Calculated properties

crystal & symmetry & functional & result \\
\hline
TbHI$_2$ & R3m & r²SCAN+rVV10 & mean Bader basin volume (Tb) 16.2 Å³; mean Bader basin volume (H) 8.2 Å³; mean Bader basin volume (I) 41.0 Å³ \\
K$_2$TlI$_3$ & Immm & r²SCAN+rVV10 & mean Bader basin volume (K) 22.8 Å³; mean Bader basin volume (Tl) 34.3 Å³; mean Bader basin volume (I) 58.8 Å³ \\
CaAu$_4$Al$_8$Si & I4/mmm & DFT-r2SCAN & mean Bader basin volume (Ca) 14.0 Å³; mean Bader basin volume (Au) 37.5 Å³; mean Bader basin volume (Al) 8.1 Å³; mean Bader basin volume (Si) 30.0 Å³ \\
Ta₄CuB & P4/mcc & DFT-r2SCAN & mean Bader basin volume (Ta) 15.7 Å³; mean Bader basin volume (Cu) 14.4 Å³; mean Bader basin volume (B) 11.2 Å³ \\
Co$_2$Ni$_4$Ga$_2$C & P4/mmm & DFT-r2SCAN & mean Bader basin volume (Co) 10.2 Å³; mean Bader basin volume (Ni) 11.1 Å³; mean Bader basin volume (Ga) 11.7 Å³; mean Bader basin volume (C) 7.3 Å³ \\
Gd$_3$InN & Pm$\bar{3}$m & DFT-r2SCAN & mean Bader basin volume (Gd) 19.9 Å³; mean Bader basin volume (In) 41.4 Å³; mean Bader basin volume (N) 14.7 Å³ \\
BaSr$_{10}$Ca$_2$ & Fmmm & DFT-r2SCAN & mean Bader basin volume (Ba) 50.1 Å³; mean Bader basin volume (Sr) 54.0 Å³; mean Bader basin volume (Ca) 70.5 Å³ \\
RbMoO$_3$(IO$_3$) & Pna2$_1$ & DFT-r2SCAN & mean Bader basin volume (Rb) 27.7 Å³; mean Bader basin volume (Mo) 9.1 Å³; mean Bader basin volume (I) 15.2 Å³; mean Bader basin volume (O) 15.8 Å³ \\
KPtPaTe$_3$ & Cmcm & r²SCAN+rVV10 & mean Bader basin volume (K) 21.2 Å³; mean Bader basin volume (Pt) 25.1 Å³; mean Bader basin volume (Pa) 21.2 Å³; mean Bader basin volume (Te) 38.2 Å³ \\
Ga-I & - & DFT-r2SCAN & mean Bader basin volume (Ga) 19.2 Å³ \\
La$_2$IrSn$_3$ & Cm & DFT-r2SCAN & mean Bader basin volume (La) 23.9 Å³; mean Bader basin volume (Ir) 28.0 Å³; mean Bader basin volume (Sn) 27.8 Å³ \\
Fe$_2$Ir & Cmcm & DFT-r2SCAN & mean Bader basin volume (Fe) 10.6 Å³; mean Bader basin volume (Ir) 18.0 Å³ \\
Ag$_3$Cu$_2$Se$_4$ & P$\bar{1}$ & DFT-r2SCAN & mean Bader basin volume (Ag) 20.9 Å³; mean Bader basin volume (Cu) 13.2 Å³; mean Bader basin volume (Se) 26.9 Å³ \\
Hf3Zr3CrBi2 & P-62m & DFT-r2SCAN & mean Bader basin volume (Hf) 19.5 Å³; mean Bader basin volume (Zr) 18.5 Å³; mean Bader basin volume (Cr) 22.4 Å³; mean Bader basin volume (Bi) 32.6 Å³ \\
AcAuSbH & P3m1 & DFT-r2SCAN & mean Bader basin volume (Ac) 25.6 Å³; mean Bader basin volume (Au) 25.4 Å³; mean Bader basin volume (Sb) 31.8 Å³; mean Bader basin volume (H) 7.2 Å³ \\
La₂USe₅ & Pnma & r²SCAN+rVV10 & mean Bader basin volume (La) 21.4 Å³; mean Bader basin volume (U) 20.2 Å³; mean Bader basin volume (Se) 29.5 Å³ \\
IrSiS & P2$_1$/c & DFT-r2SCAN & mean Bader basin volume (Ir) 20.7 Å³; mean Bader basin volume (Si) 8.8 Å³; mean Bader basin volume (S) 18.4 Å³ \\
Na$_2$Co(AsO$_4$)(CO$_3$) & P2$_1$/m & r²SCAN+U & mean Bader basin volume (Na) 8.4 Å³; mean Bader basin volume (Co) 7.7 Å³; mean Bader basin volume (C) 3.4 Å³; mean Bader basin volume (As) 7.7 Å³; mean Bader basin volume (O) 15.6 Å³ \\
Ir$_2$PdGa$_3$ & P4/mmm & DFT-r2SCAN & mean Bader basin volume (Ir) 18.0 Å³; mean Bader basin volume (Pd) 16.7 Å³; mean Bader basin volume (Ga) 10.7 Å³ \\
LaMn$_2$GeP & I4mm & DFT-r2SCAN & mean Bader basin volume (La) 22.0 Å³; mean Bader basin volume (Mn) 13.3 Å³; mean Bader basin volume (Ge) 22.5 Å³; mean Bader basin volume (P) 22.4 Å³ \\
K$_5$ReO$_6$ & C2/m & DFT-r2SCAN & mean Bader basin volume (K) 19.2 Å³; mean Bader basin volume (Re) 8.9 Å³; mean Bader basin volume (O) 15.5 Å³ \\
Zr3FeAu & Fmmm & DFT-r2SCAN & mean Bader basin volume (Zr) 16.9 Å³; mean Bader basin volume (Fe) 20.1 Å³; mean Bader basin volume (Au) 28.2 Å³ \\
UTe₂Cl₂ & C2/m & r²SCAN+rVV10 & mean Bader basin volume (U) 20.2 Å³; mean Bader basin volume (Te) 38.5 Å³; mean Bader basin volume (Cl) 30.4 Å³ \\
CsPuCl$_{14}$ & C2 & r²SCAN+rVV10 & mean Bader basin volume (Cs) 36.2 Å³; mean Bader basin volume (Pu) 16.5 Å³; mean Bader basin volume (Cl) 29.9 Å³ \\
La$_6$Bi$_5$Te & C2/m & r²SCAN+rVV10 & mean Bader basin volume (La) 25.1 Å³; mean Bader basin volume (Bi) 47.1 Å³; mean Bader basin volume (Te) 44.8 Å³ \\
Cs2Cu2ZrS4 & C222 & r²SCAN+rVV10 & mean Bader basin volume (Cs) 34.3 Å³; mean Bader basin volume (Cu) 14.7 Å³; mean Bader basin volume (Zr) 13.7 Å³; mean Bader basin volume (S) 29.3 Å³ \\
Sc5Rh6Al & Immm & DFT-r2SCAN & mean Bader basin volume (Sc) 9.8 Å³; mean Bader basin volume (Rh) 22.3 Å³; mean Bader basin volume (Al) 8.2 Å³ \\
Rb2Zr(IO3)6 & R-3 & DFT-r2SCAN & mean Bader basin volume (Rb) 25.5 Å³; mean Bader basin volume (Zr) 10.1 Å³; mean Bader basin volume (I) 17.1 Å³; mean Bader basin volume (O) 16.1 Å³ \\
Ca4RuAg & C2/c & DFT-r2SCAN & mean Bader basin volume (Ca) 19.1 Å³; mean Bader basin volume (Ru) 44.6 Å³; mean Bader basin volume (Ag) 54.3 Å³ \\
KHg$_2$Cl$_5$ & Cmcm & r²SCAN+rVV10 & mean Bader basin volume (K) 21.4 Å³; mean Bader basin volume (Hg) 22.3 Å³; mean Bader basin volume (Cl) 31.9 Å³ \\
beta-TiFeH & Pmma & DFT-r2SCAN & mean Bader basin volume (Ti) 9.9 Å³; mean Bader basin volume (Fe) 14.9 Å³; mean Bader basin volume (H) 4.5 Å³ \\
Ag$_2$Pu$_2$O$_7$ & C2/m & r²SCAN+U & mean Bader basin volume (Ag) 18.5 Å³; mean Bader basin volume (Pu) 14.2 Å³; mean Bader basin volume (O) 13.3 Å³ \\